Calculated properties

| Crystal | Symmetry | System | Method | Remark | Result |
|---|---|---|---|---|---|
| Mg2La3Ag | C2/m | Hf substituting for La (next to 4 Ag, 6 La and 4 Mg), 1 in 12 | TASK | - | density of states within about 0.4 eV of the Fermi energy 0.829 states/eV per atom |
| Ca₂Au₂Cu(100) surface | No. 71 | film 8.4 angstroms in thickness | MACE-MPA-0 (machine-learned potential) | - | surface energy 0.75 J m⁻² |
| V₅InC₂ | No. 71 | - | HSE | - | volume 11.8 Å^3/atom |
| Rb₂CaZn₂Se₄ | No. 12 | point defect V_Ca⁰, pure-element reservoirs, 36-atom supercell | HSE | doubtful: it includes the strain energy of another functional's geometry | ΔE_f 6.82 eV |
| chalcopyrite ZnGeP₂ | No. 122 | point defect Re_Ge, substitution level 1/8 | r²SCAN | - | unit-cell parameter a 5.445 Å; length of lattice vector c 10.74 Å; ⟨d_NN⟩ (dopant site, 4-fold coordination) 2.281 Å; relative variation of the volume per atom -0.017 % |
| Rh₂PdSi₂ | No. 127 | point defect Cᵢ⁰, cell size N_atoms = 30 | GGA-PBEsol | - | density of states within about 0.4 eV of the Fermi energy 0.329 states/eV per atom |
| YPdSn | No. 189 | point defect Zr_Y, with 11.1% zirconium | mBEEF | - | density of states within about 0.4 eV of the Fermi energy 0.368 states/eV per atom |
| YIrZn | No. 157 | point defect Y_Ir⁰ (next to 3 Y and 6 Zn), pure-element reservoirs, 27-atom supercell | PET-OMat-S (machine-learned potential) | - | ΔE_f 2.87 eV |
| SrPtIn | - | (001) film, about 14 Å thick (on the ordered crystal's own axes), with Cu for the outermost Pt | HSE | - | calculated E_gap 0.00 eV |
| Sr2CaAl7 | P-4m2 | - | vdW-DF | - | density of states within about 0.4 eV of the Fermi energy 0.420 states/eV per atom |
| CaZn2Sb2 | Amm2 | - | HSE | - | density of states within about 0.2 eV of the Fermi energy 0.048 states/eV per atom |
| Pd₇Cu₄In(001) surface | No. 2 | film 13.2 angstroms in thickness | HSE | - | calculated E_gap 0.00 eV |